According to PBEsol (partly with r²SCAN force constants) + T-matrix and Boltzmann transport, Sn on Sb's site in zinc-blende GaSb (F-43m) (charge -1, no free-carrier scattering) (remark: the same calculation in r2SCAN missed its lab check on dopants that give free carriers; the defect's scattering is probably a little low; the host's gap nearly or wholly closes in this functional) has a κ_lat(300 K) at a defect concentration of 1×10¹⁷ cm⁻³ of 29.9 W/m·K, a κ_ph (T = 300 K, n_def = 1 × 10¹⁸ cm⁻³) of 29.9 W/m·K, a lattice thermal conductivity κ_l (300 K, 1e19 defects/cm³) of 29.4 W/m·K, a phonon thermal conductivity at 300 K and a defect density of 1 × 10²⁰ cm⁻³ of 26.0 W/m·K and a lattice thermal conductivity (LTC) with 1 × 10^21 defects/cm^3 at T = 300 K of 16.7 W/m·K.
According to HSE06 (partly with r²SCAN force constants) + T-matrix and Boltzmann transport, arsenic on the nitrogen site (As_N) in InN (neutral defects, 1 × 10²⁰ cm⁻³, directionally averaged) (remark: the same calculation in r2SCAN missed its lab check) has a κ_L (300 K, defect mass perturbation only) of 107 W/m·K and a phonon thermal conductivity at 300 K with defect-induced force-constant changes but no mass difference of 71.2 W/m·K.
At the PBEsol (partly with r²SCAN force constants) + T-matrix and Boltzmann transport level, lanthanum on the indium site (La_In) in InAs (uncharged defects, concentration 1×10^20 cm^-3) (remark: the same calculation in r2SCAN missed its lab check; from a small supercell, whose images affect the defect strongly; the host's gap nearly or wholly closes in this functional) shows a phonon thermal conductivity k_ph at 300 K for a Casimir length of 20 nm of 2.42 W/m·K, a phonon thermal conductivity k_ph at 300 K for a Casimir length of 100 nm of 4.09 W/m·K and a phonon thermal conductivity k_ph at 300 K for a Casimir length of 1000 nm of 5.98 W/m·K.
According to r²SCAN + T-matrix and Boltzmann transport, carbon on the nitrogen site (C_N) in AlN (q = +5, C relaxed into a vacancy–C_i-like complex, phonon–electron scattering omitted, n_def = 1 × 10^20 cm^-3, directional avg.) (remark: this method missed its lab check on dopants that give free carriers; the defect's scattering is probably a little low) has a phonon thermal conductivity k_ph at 300 K for a Casimir length of 20 nm of 20.2 W/m·K, a phonon thermal conductivity k_ph at 300 K for a Casimir length of 100 nm of 34.1 W/m·K and a phonon thermal conductivity k_ph at 300 K for a Casimir length of 1000 nm of 54.3 W/m·K.
At the PBEsol (partly with r²SCAN force constants) + T-matrix and Boltzmann transport level, As on Mg's site in MgO (Fm-3m) (neutral, 1 unpaired electron) (remark: the same calculation in r2SCAN missed its lab check; leaves out scattering by the defect's spin or reorientation) shows a κ_lat(300 K) at a defect concentration of 1×10¹⁷ cm⁻³ of 54.2 W/m·K, a κ_ph (T = 300 K, n_def = 1 × 10¹⁸ cm⁻³) of 53.8 W/m·K, a lattice thermal conductivity κ_l (300 K, 1e19 defects/cm³) of 50.6 W/m·K, a phonon thermal conductivity at 300 K and a defect density of 1 × 10²⁰ cm⁻³ of 36.1 W/m·K and a lattice thermal conductivity (LTC) with 1 × 10^21 defects/cm^3 at T = 300 K of 14.5 W/m·K.
At the HSE06 (partly with r²SCAN force constants) + T-matrix and Boltzmann transport level, Mo on Si's site in diamond cubic Si (Fd-3m) (charge -1, 1 unpaired electron, no free-carrier scattering) (remark: the same calculation in r2SCAN missed its lab check on dopants that give free carriers; leaves out scattering by the defect's spin or reorientation; rough, as it's largely extrapolated to long waves; from a small supercell, whose images affect the defect strongly; the force constants are rough) shows a lattice thermal conductivity (LTC) with 1 × 10^21 defects/cm^3 at T = 300 K of 27.2 W/m·K.
At the PBEsol (partly with r²SCAN force constants) + T-matrix and Boltzmann transport level, a nickel interstitial defect (Ni_i) in 4H-SiC (4H polytype, charge +1, 1 unpaired electron(s), no free-carrier scattering, 1×10²⁰ defects/cm³, direction-averaged) (remark: the same calculation in r2SCAN missed its lab check on dopants that give free carriers; the defect's scattering is probably a little low; leaves out scattering by the defect's spin or reorientation; rough, as its electronic state depends on the k-points; sensitive to a small gap between the defect's levels) shows a phonon thermal conductivity at 300 K including only the defect's force-constant perturbation and not its mass of 290 W/m·K.
At the PBEsol (partly with r²SCAN force constants) + T-matrix and Boltzmann transport level, an aluminum interstitial defect (Al_i) in BN (F-43m) (+1 charge state, 1 × 10²⁰ defects per cm³, excluding phonon scattering by free carriers) (remark: the same calculation in r2SCAN missed its lab check on dopants that give free carriers; the defect's scattering is probably a little low; from a small supercell, whose images affect the defect strongly) shows a phonon thermal conductivity at 300 K including only the defect's force-constant perturbation and not its mass of 241 W/m·K.
At the r²SCAN + T-matrix and Boltzmann transport level, germanium on the zirconium site (Ge_Zr) in monoclinic ZrO2 (neutral charge state, isotropic average) (remark: this method missed its lab check; the host's anharmonic force constants fit less well than usual) shows a κ_lat(300 K) at a defect concentration of 1×10¹⁷ cm⁻³ of 10.8 W/m·K, a κ_ph (T = 300 K, n_def = 1 × 10¹⁸ cm⁻³) of 10.8 W/m·K, a lattice thermal conductivity κ_l (300 K, 1e19 defects/cm³) of 10.6 W/m·K, a phonon thermal conductivity at 300 K and a defect density of 1 × 10²⁰ cm⁻³ of 9.46 W/m·K and a lattice thermal conductivity (LTC) with 1 × 10^21 defects/cm^3 at T = 300 K of 5.97 W/m·K.
At the PBEsol (partly with r²SCAN force constants) + T-matrix and Boltzmann transport level, tungsten on a lattice site (W_C) in diamond (C) (charge state -1, 1 unpaired electron, free-carrier scattering neglected, defect concentration 1 × 10²⁰ cm⁻³) (remark: the same calculation in r2SCAN missed its lab check on dopants that give free carriers; leaves out scattering by the defect's spin or reorientation; rough, as its electronic state depends on the k-points; rough, as its distortion may be an artifact of one k-point; the force constants are rough; sensitive to a small gap between the defect's levels) shows a phonon thermal conductivity k_ph at 300 K for a Casimir length of 20 nm of 60.2 W/m·K, a phonon thermal conductivity k_ph at 300 K for a Casimir length of 100 nm of 148 W/m·K and a phonon thermal conductivity k_ph at 300 K for a Casimir length of 1000 nm of 246 W/m·K.
At the HSE06 (partly with r²SCAN force constants) + T-matrix and Boltzmann transport level, hafnium on the indium site (Hf_In) in ZnInGaO4 (R3m) (ordered model, q = +1, n_def = 1×10²⁰ cm⁻³, without phonon-carrier scattering) (remark: the same calculation in r2SCAN missed its lab check on dopants that give free carriers; the defect's scattering is probably a little low; the real, disordered material conducts heat much less well) shows a lattice thermal conductivity along the c axis at 300 K of 16.4 W/m·K.
According to HSE06 (partly with r²SCAN force constants) + T-matrix and Boltzmann transport, bismuth on the gallium site (Bi_Ga) in monoclinic Ga2O3 (1 × 10²⁰ charge-neutral defects per cm³ on octahedral gallium sites, mean over crystal directions) (remark: the same calculation in r2SCAN missed its lab check) has a phonon thermal conductivity k_ph at 300 K for a Casimir length of 20 nm of 4.69 W/m·K, a phonon thermal conductivity k_ph at 300 K for a Casimir length of 100 nm of 6.61 W/m·K and a phonon thermal conductivity k_ph at 300 K for a Casimir length of 1000 nm of 8.99 W/m·K.
According to PBEsol (partly with r²SCAN force constants) + T-matrix and Boltzmann transport, selenium on the oxygen site (Se_O) in α-Al2O3 (R-3c) (q = +4, Se relaxed into a vacancy–Se_i-like complex, phonon–electron scattering omitted, n_def = 1 × 10^20 cm^-3, directional avg.) (remark: the same calculation in r2SCAN missed its lab check on dopants that give free carriers) has a κ_L (300 K, defect mass perturbation only) of 30.1 W/m·K.
At the HSE06 (partly with r²SCAN force constants) + T-matrix and Boltzmann transport level, lithium on the indium site (Li_In) in cubic In2O3 (C2-symmetry In site, charge +1, N↑ − N↓ = 1, free carriers not scattering phonons, 1e20 cm⁻³ defects) (remark: the same calculation in r2SCAN missed its lab check on dopants that give free carriers; the defect's scattering is probably a little low; leaves out scattering by the defect's spin or reorientation; rough, as an atom is too loosely held to be harmonic) shows a phonon thermal conductivity k_ph at 300 K for a Casimir length of 20 nm of 3.18 W/m·K, a phonon thermal conductivity k_ph at 300 K for a Casimir length of 100 nm of 4.89 W/m·K and a phonon thermal conductivity k_ph at 300 K for a Casimir length of 1000 nm of 7.92 W/m·K.
According to PBEsol (partly with r²SCAN force constants) + T-matrix and Boltzmann transport, a phosphorus interstitial defect (P_i) in GaAs (-1 charge state, 1 × 10²⁰ defects per cm³, excluding phonon scattering by free carriers) (remark: the same calculation in r2SCAN missed its lab check on dopants that give free carriers; the defect's scattering is probably a little low; from a small supercell, whose images affect the defect strongly) has a phonon thermal conductivity at 300 K including only the defect's force-constant perturbation and not its mass of 16.4 W/m·K.
At the PBEsol (partly with r²SCAN force constants) + T-matrix and Boltzmann transport level, a boron interstitial defect (B_i) in tetragonal GeO2 (charge state +3, free-carrier scattering neglected, directionally averaged) (remark: the same calculation in r2SCAN missed its lab check on dopants that give free carriers; the defect's scattering is probably a little low) shows a κ_lat(300 K) at a defect concentration of 1×10¹⁷ cm⁻³ of 44.9 W/m·K, a κ_ph (T = 300 K, n_def = 1 × 10¹⁸ cm⁻³) of 44.7 W/m·K, a lattice thermal conductivity κ_l (300 K, 1e19 defects/cm³) of 43.0 W/m·K, a phonon thermal conductivity at 300 K and a defect density of 1 × 10²⁰ cm⁻³ of 32.6 W/m·K and a lattice thermal conductivity (LTC) with 1 × 10^21 defects/cm^3 at T = 300 K of 14.9 W/m·K.
At the r²SCAN + T-matrix and Boltzmann transport level, silicon on the aluminum site (Si_Al) in AlSb (1E20 defects/cm3 of charge -1, Si shifted off its lattice site (interstitial-like, adjacent vacancy), phonon scattering by carriers not included) (remark: this method missed its lab check on dopants that give free carriers; the defect's scattering is probably a little low) shows a phonon thermal conductivity at 300 K with defect-induced force-constant changes but no mass difference of 15.0 W/m·K.